Computed values

isolated neutral Zr–In atom pair, lowest electronic state found, relative to the separate atoms
functional: scalar-relativistic CCSD(T)
remark: not checked against measurements; less sure, as one determinant describes the pair poorly
interaction energy at a separation of 1.8 Å: 9.810 eV
interaction energy at a separation of 2.6 Å: -1.000 eV